First-principles data

Formula, Space group, Method, Lowest zone-center optical phonon frequency (negative if imaginary) [cm-1]
SrCaGa2, Amm2, PET-OMat-S (machine-learned potential), 99.03